Calculations on Co4ZrNbGe4 (space group Cmmm) with r2SCAN meta-GGA yield an avg. distance from Nb to its 16 NNs of 3.015 Å.